A Ge atom occupying a Ga lattice site in tetragonal Cu$_2$MnGaSe$_4$ (I-42m, no. 121) (1 out of 4) was studied in DFT (r2SCAN), where its D(E) averaged from about 0.4 eV below to about 0.4 eV above E$_F$ equals 0.334 states/eV per atom, its spin polarisation in the vicinity of the Fermi level equals 62.21 %, its net spin magnetisation per cell equals 17 μB and its maximum local spin moment equals 4.179 μB.
A neutral Si monovacancy (site 2 of 2) in rhombohedral W$_2$TiSi$_2$C$_5$ (R3m, no. 160) (supercell of 40 atoms) was studied in DFT (r2SCAN), where its D(E) averaged from about 0.4 eV below to about 0.4 eV above E$_F$ equals 0.323 states/eV per atom.
tetragonal Hf$_2$Ni$_9$Sn (P4/mmm, no. 123) was studied in BEEF-vdW (remark: doubtful), where its D(E) averaged from about 0.4 eV below to about 0.4 eV above E$_F$ equals 0.326 states/eV per atom.
Within DFT (r2SCAN), orthorhombic Ba$_3$Pd$_3$Ga$_2$SiGe$_6$ (Fmm2, no. 42) is found to have a D(E) averaged from about 0.4 eV below to about 0.4 eV above E$_F$ of 0.348 states/eV per atom and an enthalpy of mixing ΔH$_{mix}$ from the I4mm end members BaPdSiGe$_2$ and BaPdGaGe$_2$ of -4.372 meV atom⁻¹.
Within DFT (r2SCAN), a neutral Al vacancy in Zr3RhCu2Al3 (P31m) (27-atom cell) is found to have a D(E) averaged from about 0.4 eV below to about 0.4 eV above E$_F$ of 0.680 states/eV per atom.
Neutral antisite Si on the Au sublattice in hexagonal V$_4$AuSiC$_2$ (P-6m2, no. 187) (supercell of 32 atoms) was studied in rMS-RPBEl, where its D(E) averaged from about 0.4 eV below to about 0.4 eV above E$_F$ equals 0.702 states/eV per atom.
Within r²SCAN+SOC, a Pb atom occupying an Al lattice site in trigonal Ca$_3$AuAl$_3$Ge$_2$ (P31m, no. 157) (1 out of 9) is found to have a D(E) averaged from about 0.4 eV below to about 0.4 eV above E$_F$ of 0.209 states/eV per atom.
hexagonal CrIr$_3$ (P6$_3$/mmc, no. 194) was studied in r²SCAN-L, where its D(E) averaged from about 0.4 eV below to about 0.4 eV above E$_F$ equals 0.785 states/eV per atom, its spin polarisation in the vicinity of the Fermi level equals 38.61 % and its maximum local spin moment equals 1.482 μB.
A Bi atom occupying a Si lattice site in cubic IrPtSi (F-43m, no. 216) (1 out of 8) was studied in hybrid DFT (HSE06), where its D(E) averaged from about 0.4 eV below to about 0.4 eV above E$_F$ equals 0.256 states/eV per atom.
A neutral Sc monovacancy in monoclinic MgScZn$_3$ (P2$_1$/m, no. 11) (supercell of 40 atoms) was studied in r²SCAN+D3(BJ), where its D(E) averaged from about 0.4 eV below to about 0.4 eV above E$_F$ equals 0.466 states/eV per atom.
Within DFT (r2SCAN), a P atom occupying an As lattice site in orthorhombic BaInAs (Pnma, no. 62) (12.5% P doping) is found to have a D(E) averaged from about 0.4 eV below to about 0.4 eV above E$_F$ of 0.171 states/eV per atom.
Within AM05, a Re atom occupying a Si lattice site in cubic trinickel silicide (Pm-3m, no. 221) (1 out of 8) is found to have a D(E) averaged from about 0.4 eV below to about 0.4 eV above E$_F$ of 0.652 states/eV per atom.
hexagonal AuBi (P6$_3$/mmc, no. 194) was studied in optB88-vdW, where its D(E) averaged from about 0.4 eV below to about 0.4 eV above E$_F$ equals 0.395 states/eV per atom.
Within DFT (r2SCAN), cubic CuPb$_2$ (Fm-3m, no. 225) (remark: doubtful) is found to have a D(E) averaged from about 0.4 eV below to about 0.4 eV above E$_F$ of 0.577 states/eV per atom.
Within DFT (LDA), rhombohedral Hf$_2$Mn$_3$Ga (R-3m, no. 166) is found to have a D(E) averaged from about 0.4 eV below to about 0.4 eV above E$_F$ of 1.164 states/eV per atom.
Within DFT (r2SCAN), a neutral Nb-on-Ni antisite in NbNi2Si2 (I4/mmm) (25-atom cell) is found to have a D(E) averaged from about 0.4 eV below to about 0.4 eV above E$_F$ of 0.465 states/eV per atom.
Within BEEF-vdW, a Mg atom occupying a Mn lattice site in tetragonal MnZnGa$_2$ (P4/mmm, no. 123) (1 out of 8) is found to have a D(E) averaged from about 0.4 eV below to about 0.4 eV above E$_F$ of 0.323 states/eV per atom, a spin polarisation in the vicinity of the Fermi level of -0.25 %, a net spin magnetisation per cell of 3.719 μB and a maximum local spin moment of 3.101 μB.
A neutral O interstitial defect in monoclinic Rh$_3$PtGa$_2$ (P2/m, no. 10) (supercell of 24 atoms) was studied in DFT (r2SCAN), where its D(E) averaged from about 0.4 eV below to about 0.4 eV above E$_F$ equals 0.644 states/eV per atom.
Within DFT (r2SCAN), Bi substituting for Si in Nb5Si3 (P63/mcm) (16.7% Bi) (remark: doubtful: the average over energy may be far from the value at the Fermi level itself, and can even change the other way) is found to have a D(E) averaged from about 0.4 eV below to about 0.4 eV above E$_F$ of 0.534 states/eV per atom.
Within SG4, a Bi atom occupying a Te lattice site (site 1 of 2) in rhombohedral ScInTe$_2$ (R3m, no. 160) (1 out of 14) is found to have a D(E) averaged from about 0.4 eV below to about 0.4 eV above E$_F$ of 0.172 states/eV per atom.
Within DFT (PBEsol), Ge substituting for C (site 7 of 7) in TaSi6C7 (R3m) (14.3% Ge) is found to have a D(E) averaged from about 0.4 eV below to about 0.4 eV above E$_F$ of 0.236 states/eV per atom.
A Zr atom occupying a vanadium lattice site in tetragonal V$_2$Ru$_3$ (I4/mmm, no. 139) (1 out of 10) was studied in DFT (PBEsol), where its D(E) averaged from about 0.4 eV below to about 0.4 eV above E$_F$ equals 0.904 states/eV per atom.
A Cd atom occupying a Pd lattice site in cubic BaCa$_3$Pd (Pm-3m, no. 221) (1 out of 8) was studied in r²SCAN+rVV10, where its D(E) averaged from about 0.4 eV below to about 0.4 eV above E$_F$ equals 0.869 states/eV per atom.
A Ge atom occupying an Al lattice site (site 2 of 3) in rhombohedral Ba$_7$Al$_{10}$ (R-3m, no. 166) (1 out of 20) was studied in DFT (PBEsol), where its D(E) averaged from about 0.4 eV below to about 0.4 eV above E$_F$ equals 0.528 states/eV per atom.
Within HISS, a Ta atom occupying a Pt lattice site (site 3 of 3) in tetragonal Pt$_3$Al (P4/mbm, no. 127) (1 out of 24) is found to have a D(E) averaged from about 0.4 eV below to about 0.4 eV above E$_F$ of 0.302 states/eV per atom.
A Cd atom occupying a Pd lattice site in monoclinic Sr$_2$PdNiAs$_4$ (Pm, no. 6) (1 out of 4) was studied in hybrid DFT (HSE06) (remark: doubtful: the average over energy may be far from the value at the Fermi level itself, and can even change the other way), where its D(E) averaged from about 0.4 eV below to about 0.4 eV above E$_F$ equals 0.312 states/eV per atom.
Within DFT (LDA), N substituting for S (next to 1 Mg and 3 Ti) in Mg2ScTi3S8 (R-3m) (1 in 16) (remark: doubtful: the average over energy may be far from the value at the Fermi level itself, and can even change the other way) is found to have a D(E) averaged from about 0.4 eV below to about 0.4 eV above E$_F$ of 0.625 states/eV per atom.
A neutral Sr monovacancy (next to 6 Pd and 2 Si) in triclinic Sr$_3$Pd$_3$Si (P-1, no. 2) (supercell of 28 atoms) was studied in HSEsol, where its D(E) averaged from about 0.4 eV below to about 0.4 eV above E$_F$ equals 0.353 states/eV per atom.
Sn substituting for Ga in D03 Fe3Ga (Fm-3m) (12.5% Sn) was studied in DFT (r2SCAN), where its D(E) averaged from about 0.4 eV below to about 0.4 eV above E$_F$ equals 0.752 states/eV per atom, its spin polarisation in the vicinity of the Fermi level equals -55.69 %, its net spin magnetisation per cell equals 61.01 μB and its maximum local spin moment equals 2.742 μB.
A Si atom occupying an Al lattice site in rhombohedral Sc$_3$Zn$_8$Al (R3m, no. 160) (1 out of 4) was studied in SG4, where its D(E) averaged from about 0.4 eV below to about 0.4 eV above E$_F$ equals 0.611 states/eV per atom.
Within BLYP, a neutral Ti vacancy in TiMnCo4 (F-43m) (24-atom cell) is found to have a D(E) averaged from about 0.4 eV below to about 0.4 eV above E$_F$ of 1.230 states/eV per atom, a spin polarisation in the vicinity of the Fermi level of -31.55 %, a net spin magnetisation per cell of 32.57 μB and a maximum local spin moment of 3.340 μB.
Within DFT (r2SCAN), Al substituting for Co (next to 8 Ga) in Co3ZnGa2 (P4/mmm) (1 in 12) (remark: doubtful) is found to have a D(E) averaged from about 0.4 eV below to about 0.4 eV above E$_F$ of 0.429 states/eV per atom, a spin polarisation in the vicinity of the Fermi level of 14.71 %, a net spin magnetisation per cell of 0.648 μB and a maximum local spin moment of 0.988 μB.